Computed values

## Ag1 Al2 Li1 Se4 (space group No. 82)
HSE results
computed widest gap near the Fermi level: 3.136 eV
computed gap between filled and empty levels: 3.136 eV

## Si2GeSn (space group I212121), Pb substituting for Si (next to 2 Ge and 2 Si), 1 in 16
HSE results
computed widest gap near the Fermi level: 0.707 eV
computed gap between filled and empty levels: 0.707 eV

## Al2 O3 (space group No. 60), H on the O site (site 1 of 2), 1 in 24
DSH results
computed widest gap near the Fermi level: 5.506 eV
computed gap between filled and empty levels: 2.920 eV
net spin moment of the cell: 1 μB
largest spin moment on one atom: 0.129 μB
measured: undoped Al2 O3 (phase not stated): band gap 8.85 eV (perpendicular orientation)

## Cd4Hg2S3Se3 (space group Pmm2), As substituting for Se (site 1 of 3), 1 in 6
HSE results
computed widest gap near the Fermi level: 0.691 eV
computed gap between filled and empty levels: 0.000 eV

## Sc6TeO12 (space group R-3)
TPSSh results
computed widest gap near the Fermi level: 4.904 eV
computed gap between filled and empty levels: 4.904 eV

## Al1 Ga7 P8 (space group No. 6)
DFT-LDA results
computed widest gap near the Fermi level: 1.323 eV
computed gap between filled and empty levels: 1.323 eV

## Cs3 I5 Mn1 (space group No. 140), neutral Cs interstitial, 36-atom cell
HSE results
computed widest gap near the Fermi level: 3.786 eV
computed gap between filled and empty levels: 0.190 eV
net spin moment of the cell: 19 μB
largest spin moment on one atom: 4.573 μB

## monoclinic LaTaO₄
HSE results
computed widest gap near the Fermi level: 5.098 eV
computed gap between filled and empty levels: 5.098 eV

## Au1 La2 Li1 O2 Te2 (space group No. 115), N on the O site (site 2 of 2), 1 in 8
HSE results
computed widest gap near the Fermi level: 1.877 eV
computed gap between filled and empty levels: 0.000 eV

## O4 Ti1 V1 (space group No. 29), Cr on the vanadium site, 25% Cr
HSE results
remark: doubtful: the cells may differ in a second way, such as a distortion that only some of them made, so their differences needn't come from the stated change
computed widest gap near the Fermi level: 2.281 eV
computed gap between filled and empty levels: 2.281 eV

## Al5 B1 Ga1 Ge1 N8 (space group No. 1), close pair
HSE results
computed widest gap near the Fermi level: 1.957 eV
computed gap between filled and empty levels: 1.350 eV

## Cl4 Cs2 I2 Te1 (space group No. 87), neutral vacant Te site, 36-atom cell
GGA-PBEsol results
computed widest gap near the Fermi level: 1.218 eV
computed gap between filled and empty levels: 1.218 eV

## La1 N6 Y5 (space group No. 12)
PBE0 results
computed widest gap near the Fermi level: 1.705 eV
computed gap between filled and empty levels: 1.705 eV

## Bi2 O2 Te1 (space group No. 139), Mg on the Bi site, 10% Mg
HSE results
remark: doubtful: the cell isn't fully relaxed
computed widest gap near the Fermi level: 0.330 eV
computed gap between filled and empty levels: 0.000 eV

## Se1 Te1 Zn2 (space group No. 156)
r2SCAN+rVV10 results
computed widest gap near the Fermi level: 0.992 eV
computed gap between filled and empty levels: 0.992 eV
measured: ZnSe0.5Te0.5 (alloy, F-43m): band gap 2.3 eV

## Ba2 Cu5 La1 S6 (space group No. 12), neutral vacant S site (3-fold site), 42-atom cell
DD-r2SCANH+SOC results
computed widest gap near the Fermi level: 1.735 eV
computed gap between filled and empty levels: 1.735 eV